Task: estimate the r²SCAN+SOC result for a barium atom occupying a strontium lattice site (15-fold site) in Al2 Cu4 Sr3 (C2/m) (substitution level 1/9) (remark: doubtful: it includes the strain energy of another functional's geometry).
Answer: substitution energy 0.2 eV

Q: What does MS0 give for Ca2 Cu4 P5 Pd2 (I4/mmm)?
A: The N(E) within ~0.4 eV of EF is 0.289 states/eV per atom.